crystal & case & method & ¹⁷O isotropic hyperfine coupling constant [MHz] & ¹⁷O dipolar hyperfine coupling T (A∥ = a$_{iso}$ + 2T) [MHz] & e²qQ/h for ¹⁷O [MHz] & ∫(ρ↑ − ρ↓) dV over the atom's Voronoi cell [electrons] \\
\hline
m-hafnium oxide & (Ca$_\text{Hf}$ + N$_\text{O}$) complex, charge +2, spin 1/2, on the O site with 3 Hf at a mean 2.08 Å, about C1 symmetry, nucleus: O with 3 Hf at 2.13 to 2.20 Å and 1 Ca at 2.32 Å, 2.68 Å from the atom with the most spin & PBEsol on HSE06 geometries & -2.16 & -3.69 & 1.07 & 0.023 \\